First-principles data

compound, case, functional, remark, quadrupole coupling C_Q of ¹⁷O [MHz]
non-crystalline InGaZnO₄ formed by cooling at 3 kelvin per picosecond, "O atom (bonded to 1 In, 2 Ga and 1 Zn at 1.91 to 2.23 Å), pristine structure from quench run 1", LAK on r2SCAN geometries, such values missed their lab check; a learned potential made the glass, -2.82